Formula  Space group  Case  Functional  Remark  Result
BH3 on Cl-precovered Rh(111) (4.0 Cl/nm²)  -  supercell area of 1.01 nm²  rev-vdW-DF2  -  net atoms-in-molecules (AIM) charge of the adsorbate -0.06 e; work function shift upon adsorption 0.05 eV; top harmonic vibrational frequency of the adsorbed species 1895 cm^-1
Si  -  substitutional cobalt, electrically neutral, paramagnetic with 1 unpaired e⁻  r²SCAN  rough, as its electronic state depends on the k-points  minimum principal value of the onsite force-constant tensor Φii of the cobalt atom 12.0 eV/Å²; intermediate principal on-site spring constant k_mid of cobalt 12.0 eV/Å²; maximum principal value of the onsite force-constant tensor Φii of the cobalt atom 15.0 eV/Å²
gaseous NbF5(AsH3)  -  -  PBE0-D3(BJ)  -  dipole moment μ 3.40 D; energy of the highest occupied molecular orbital -9.21 eV; calculated H-L gap 6.54 eV; ZPVE 93.1 kJ/mol; standard entropy S° at 298 K 423 J/(mol K); harmonic vibrational frequency of the most intense IR band 685 cm^-1
isolated neutral Cr–Cr diatomic system  -  lowest state found, classical two-body scattering using the repulsive portion of V(R), COM collision energy  scalar-relativistic ωB97M-V  not checked against measurements  MTCS at 100 eV 2.73 Å²; MTCS at 300 eV 1.75 Å²; MTCS at 1000 eV 0.986 Å²; MTCS at 3000 eV 0.499 Å²
complexed product pair [SiCl2(NH2)(CH2CH2CH3)···SiCl(OSiH3)3] from the reaction of SiCl3(CH2CH2CH3) with Si(NH2)(OSiH3)3 in the gas phase  -  singlet; second reactant: a molecular model of an amino group on oxide; surface modeled: silicon oxynitride  ωB97X-D3(BJ)  -  Si–Cl distance (bond formed in the reaction) 2.05 Å; Mayer bond order of the Si–Cl bond formed in the reaction 1.12
pseudomorphic Ru/Mo(110)  -  -  r²SCAN+rVV10  this method missed its lab check on wetting  incremental formation energy per atom of layer 1 vs. unstrained bulk metal (negative values indicate wetting) 0.00 eV; ΔEf (ML 2) per atom vs. unstrained bulk metal 0.54 eV; ΔEf (ML 3) per atom vs. unstrained bulk metal 0.32 eV; energy per unit area to cover the bare substrate with one monolayer taken from the bulk metal -0.01 J m-2; binding energy per atom of the first monolayer relative to free atoms (positive = bound) 6.67 eV; subsurface burial energy of the first monolayer, per atom (negative if burial is favored) 0.49 eV
Au  Fm-3m  freestanding [111]-oriented nanowire, 0.99 nm in diameter,, periodic cell containing 31 atoms  r²SCAN  -  mean bond-length relaxation (d_relaxed − d_ideal)/d_ideal from the ideal cut -1.2 %; maximum internuclear distance across the wire 8.4 Å
gaseous ZnEt2(SMe2)  -  name: (dimethyl sulfide)diethylzinc  ωB97M-V//ωB97X-D3(BJ)  -  change in cation energy upon geometry optimization from the neutral structure -0.85 eV
amorphous Si3N4 with 4.3 NH2 and 4.3 NH per 100 Å² of surface  -  reaction N-H* + HfCp(NMe2)3 → N-Hf(C5H5)(NMe2)2* + HNMe2 (HfCp(NMe2)3 = (cyclopentadienyl)tris(dimethylamido)hafnium) at a full inhibitor layer of 1,2,4-triazole (bound by triazole + NH2* → C2H2N3* + NH3; 3.4 per nm²), less one molecule per cell,, 1.16 nm² supercell, gas pressure 10 Pa  transition-state theory on r²SCAN+rVV10  not checked against measurements; a lower path may exist; an unconfirmed saddle; its edge-sharing tetrahedra may be unusually reactive; one patch of a glass that a learned potential made; the slab has a lower form; with estimated vibrations  log10 of the net rate per site in s⁻¹ at 150 °C, ignoring competing reactions -10.5; log10 of the net rate per site in s⁻¹ at 250 °C, ignoring competing reactions -9.6; log10 of the net rate per site in s⁻¹ at 350 °C, ignoring competing reactions -8.9
AlIn3As4  P-43m  interstitial chlorine atom, atomically ordered alloy  r²SCAN+rVV10 with HSE06 band edges  a lower state may be missing; spin-orbit coupling matters here, and is left out  trap level Et − Ev (-1/+1) 0.83 eV; trap depth Ec − Et (-1/+1) 0.20 eV
Te interstitial inside the layer of free-standing monolayer 2H-MoTe2  -  -  HSE  the defect holds the carrier little better than the perfect sheet does; the same atoms are lower as another defect; an unsure charge correction; such values missed their lab check  trap level Et − Ev (-2/-1) 1.89 eV; trap depth Ec − Et (-2/-1) -0.33 eV; charge-state transition energy E(-1/-2) on the absolute vacuum scale -3.32 eV
calcium and hafnium co-doped zinc blende GaN, 4.17 at.% Ca and 4.17 at.% Hf on the cation sublattice  -  no applied stress, one SQS realization with cell contents Ga44Ca2Hf2N48  HSE06 on r²SCAN+rVV10 geometries  not checked against measurements  energy relative to the wurtzite phase 39.6 meV per formula unit